Formula	Space group	System	Functional	Remark	Surface energy σ [J m⁻²]	expt.
ZrPtSi2	Pmn21	(010) surface, 11.5 Å film	DFT-PBEsol	-	2.05	-
anatase-type ZrO2 (100)	-	4.0 Å slab	AM05	doubtful: it includes the strain energy of another functional's geometry	0.78	ZrO2 (phase not stated): mean surface energy 0.6 J/m²
cubic Ga2RuLi (110)	Fm-3m, #225	6.4 Å slab	PET-OMAD-S (machine-learned potential)	-	1.12	-
orthorhombic W3Nb (010)	Cmmm, #65	6.8 Å slab	PET-OMat-S (machine-learned potential)	-	3.00	-